Calculated properties

We ran PBEsol ΔSCF on r2SCAN+rVV10 geometries on a surface Ta atom (bonded to 10 Ta, and to Cl of the adsorbate; 0.1 Å above the adsorbate-free surface's top heavy atom; one of 9 alike) beside the adsorbed product of the step TaCl5 → TaCl4* + Cl* on adsorbate-free Ta(110) (0.81 nm⁻² coverage) (remark: its lab check passed, but had no case like this; the product may have lower forms) and found that its core-level Ta 4f7/2 binding energy (from the Fermi level, calibrated to one measured line) is 22.13 eV and its core-level Ta 4f7/2 binding-energy shift (relative to the substrate's own line) is 0.56 eV.
We ran r2SCAN ΔSCF on r2SCAN+rVV10 geometries on a surface C atom (bonded to 3 H, and to C of the adsorbate; 2.5 Å above the adsorbate-free surface's top heavy atom) beside reacted C2H4 (turned into C3H7 (with CH3 from the slab, on Si)) on Si(111) surface with each topmost Si atom capped by one CH3 (0.87 nm⁻² coverage) (remark: other products may be lower) and found that its core-level C 1s binding energy (from the vacuum level of the adsorbate-free surface, calibrated to one measured line) is 289.25 eV.